We ran DFT-HSE06 on monoclinic RbSiTe4TlZn in #15 and found that its calculated band gap Eg is 1.72 eV.
We ran DFT-r2SCAN on L12 FePt3 in #221 and found that its largest site-resolved magnetic moment is 3.61 Bohr magnetons, its saturation magnetization is 0.00 T, its magnitude of the spin polarisation of the Fermi-level density of states is 0.00 % and its min(E_non-FM) − EFM is -36 meV per magnetic atom. Experiment gives it an ordered moment of 3.3 μB (Cu3Au type, for Fe, 0 K, saturation moment). Experiment gives FePt3 (disordered, Fm-3m) a saturation moment per atom of 1 μB (disordered by plastic deformation, 24.9 at.% Fe).
We ran r2SCAN, from the Fermi surface on monoclinic LaSb2Zn in #14 and found that its mean free-carrier plasma frequency ωpl is 3.01 eV.
We ran optB86b-vdW on hexagonal ORb5 in #174 and found that its atomic volume is 58.5 A^3/atom.
We ran Eliashberg theory (on r2SCAN's linear response, with PBEsol's spin-orbit correction) on tetragonal Hf4Mo4OsTa3 in #123 and found that its Sommerfeld constant from r2SCAN with any spin-orbit coupling correction included is 61.31 mJ/(mol K²), its r2SCAN superconducting critical temperature from the anisotropic Eliashberg equations with any spin–orbit coupling (SOC) correction applied is 7.8 K, its EPC constant λ (r2SCAN, SOC-corrected where applicable) is 0.90, its superconducting critical temperature Tc (isotropic Migdal–Eliashberg, r2SCAN, with any spin–orbit coupling correction) is 7.5 K, its relative spread of the superconducting gap over the Fermi surface (r2SCAN, with any SOC correction) is 29 % and its London magnetic penetration depth of the defect-free crystal (r2SCAN plus any SOC correction) is 48 nm.
We ran DFT-HSE06 on rhombohedral Lu6O12W in #148 and found that its E_f is -3.40 eV per atom.
We ran r2SCAN+U on tetragonal vanadium dioxide in #129 and found that its calculated band gap Eg is 2.03 eV. In the lab, VO2 (monoclinic, P21/c) shows a band gap of 0.7 eV (low-temperature semiconducting phase).
When the (01-11) surface plane of trigonal Ge5Nb19 in #147 is calculated with DFT-r2SCAN, the surface formation energy is 2.23 J m⁻².
We ran r2SCAN, for the best-conducting or the mean polarisation on tetragonal Li3O8Ti4 in #115 (wavelength: 555, thickness: 200) and found that its lowest plasmon energy for the most conductive or the average polarisation is 2.09 eV.
We ran DFT-r2SCAN on the (120) surface of LuZrCdTl5 in Pmmm and found that its work function φ is 3.95 eV.
We ran r2SCAN+rVV10 on the (001) surface plane of monoclinic AlHf3S6 in #12 and found that its surface formation energy is 0.41 J m⁻².
When K2CdTiSe4 in I-42m is calculated with r2SCANh, the calculated Eg (direct) is 2.78 eV, the calculated SOC-corrected band gap is 2.67 eV, the D_calc is 4.15 g/cm^3 and the energy relative to competing phases is 28 meV per atom.
We ran DFT-PBEsol on tetragonal BiCa4Pb2 in #122 and found that its D_calc is 5.93 g/cm^3, its energy relative to competing phases is 112 meV per atom and its density of states at the Fermi level is 0.91 per eV per atom.
We ran DFT-r2SCAN on trigonal HgIn2Se2 in #164 and found that its calculated Kane energy parameter of the lowest vertical band-to-band transition is 3.73 eV.
We ran HSEsol on tetragonal AgCl3Hg3 in #123 and found that its total magnetic moment per atom is 0.00 μB/atom.
We ran DFT-r2SCAN on the (331) surface plane of orthorhombic BiGaO4 in #65 and found that its work function φ is 6.16 eV.
When triclinic N4O8Ta4TiZr in #2 is calculated with r2SCANh, the calculated band gap Eg is 3.38 eV.
We ran DFT-r2SCAN on tetragonal BaO8Ru4 in #87 and found that its atomic volume is 11.6 A^3/atom.
We ran r2SCAN+U on orthorhombic As2CuO6Zn2 in #55 and found that its D_calc is 4.26 g/cm^3 and its energy relative to competing phases is 19 meV per atom.
We ran r2SCAN+rVV10 on the (11-24) surface plane of hexagonal CdHgK2Sb2 in #187 and found that its surface formation energy is 0.45 J m⁻².
When rhombohedral Ca2NNa5 in #166 is calculated with DFT-r2SCAN, the atomic volume is 31.6 A^3/atom.
When Er11Ga2Si10 in Immm is calculated with r2SCAN+rVV10, the atomic volume is 20.6 A^3/atom.
We ran DFT-r2SCAN on Ba7Bi8O24 in P-4m2 and found that its E_f is -1.87 eV per atom.
We ran DFT-r2SCAN on monoclinic AsGa2Hf4Ni4Sb in #6 and found that its K0 is 158 GPa.